Calculated properties

Formula; Symmetry; Case; Method; Remark; Result
Li3BiSe4; I4/mmm; -; MS2; doubtful: it includes the strain energy of another functional's geometry; heat of formation -0.67 eV atom⁻¹
MgCd2HgS4; I-42m; +1.6% uniaxial strain along [100]; hybrid DFT (HSE06); -; average volume per atom 24.9 Å3/atom
Y2ScIrIn3Sn2; Amm2; -; DFT-PBEsol; -; heat of formation -0.65 eV atom⁻¹
ZrSn2S4Se2; C2/m; -1.5% biaxial strain in the (001) plane; rev-vdW-DF2; -; average volume per atom 23.5 Å3/atom
TaMo3S8; Imm2; at 3 GPa; rev-vdW-DF2; -; mean density of states in a window of roughly ±0.4 eV centred on EF 0.272 states/eV per atom
Ga7As4Sb3; R3; -; SevenNet-l3i5 (machine-learned potential); -; "elastic constant C44 21.82 GPa; VRH Poisson's ratio 0.288; hardness (Vickers, empirical estimate) 3.649 GPa; vL (polycrystal) 3.940 km s⁻¹; isotropic aggregate VS 2.149 km s⁻¹; Debye temperature from elastic constants 240.4 K"
Pb2CdS3; I4/mmm; +1.5% biaxial strain in the (110) plane, other dimensions held; hybrid DFT (HSE06); -; "theoretical minimum direct band gap 1.622 eV; E(ε) − E(0) 3.541 meV/atom; average in-plane stress (tensile positive) 1.414 GPa"
TcPt3O6; Cmmm; -; hybrid DFT (HSE06); -; "mean density of states in a window of roughly ±0.2 eV centred on EF 0.169 states/eV per atom; Hill shear modulus 104.3 GPa; Young's modulus (Voigt–Reuss–Hill average) 275.7 GPa; VRH Poisson's ratio 0.322; vL (polycrystal) 5.844 km s⁻¹; isotropic aggregate VS 2.996 km s⁻¹"
Ni12AlP3; P4/mmm; +0.8% biaxial strain in the (100) plane; DFT (r2SCAN); -; average volume per atom 10.5 Å3/atom
LaNb2Al4; I4/mmm; -; DFT-PBEsol; -; "elastic constant C33 157.2 GPa; elastic constant C44 46.62 GPa; VRH Poisson's ratio 0.274; vL (polycrystal) 5.830 km s⁻¹; isotropic aggregate VS 3.252 km s⁻¹; Debye temperature from elastic constants 404.8 K"
Lu2ScO2; I4/mmm; -; SOGGA; -; average volume per atom 21.1 Å3/atom
CuScBrI3; P1; -; r2SCAN+rVV10; -; theoretical minimum direct band gap 2.735 eV